Sn2Ge2SeTe3 (R3m), neutral Se vacancy, 32-atom cell, from the pure elements by HSE06 hybrid DFT (remark: doubtful: it includes the strain energy of another functional's geometry) => formation enthalpy 2.6 eV
Mg<sub>3</sub>Cd<sub>5</sub>Se<sub>8</sub> (Pm), neutral V<sub>Se</sub> defect (site 1 of 6), 32-atom cell, from the pure elements by WC (remark: doubtful: it includes the strain energy of another functional's geometry) => formation enthalpy 2.9 eV
Li<sub>3</sub>Tl (Fm-3m), neutral O<sub>i</sub> defect, 32-atom cell, Li-rich by BLYP (remark: doubtful: it includes the strain energy of another functional's geometry) => formation enthalpy -3.9 eV
Ni<sub>3</sub>CuS<sub>8</sub> (R-3), neutral V<sub>S</sub> defect (next to 3 Ni and 1 S), 24-atom cell, from the pure elements by DFT (PBEsol) => formation enthalpy 1.0 eV